Compound, Symmetry, Method, Result
SrPdIn4, Cmcm, r²SCAN, (ρλ)_max (worst transport axis) 22.2 ×10⁻¹⁶ Ω m²
Y8C3Se4S, R-3m, r²SCAN, (ρλ)_max (worst transport axis) 31.4 ×10⁻¹⁶ Ω m²
LaFe2B2, I4/mmm, r²SCAN, (ρλ)_max (worst transport axis) 28.0 ×10⁻¹⁶ Ω m²
V5Mo, P-3m1, r²SCAN, (ρλ)_max (worst transport axis) 9.09 ×10⁻¹⁶ Ω m²
MnNiPd2, P4/mmm, r²SCAN, (ρλ)_max (worst transport axis) 9.00 ×10⁻¹⁶ Ω m²; spin polarisation of the current 38 %
VCo4Al5, P4/mmm, r²SCAN, (ρλ)_max (worst transport axis) 111 ×10⁻¹⁶ Ω m²
Ba5IrAg, C2/c, r²SCAN, (ρλ)_max (worst transport axis) 68.4 ×10⁻¹⁶ Ω m²
In2Sn2S3, C2/c, r2SCAN+rVV10, (ρλ)_max (worst transport axis) 931 ×10⁻¹⁶ Ω m²
La3Au5Zn6, Immm, r²SCAN, (ρλ)_max (worst transport axis) 24.8 ×10⁻¹⁶ Ω m²
MgAgInGa, R3m, r²SCAN, (ρλ)_max (worst transport axis) 19.6 ×10⁻¹⁶ Ω m²
Sc6HfAl, P4/mmm, r²SCAN, (ρλ)_max (worst transport axis) 31.3 ×10⁻¹⁶ Ω m²
Ag2GaSe2S, Cc, r²SCAN, (ρλ)_max (worst transport axis) 45.7 ×10⁻¹⁶ Ω m²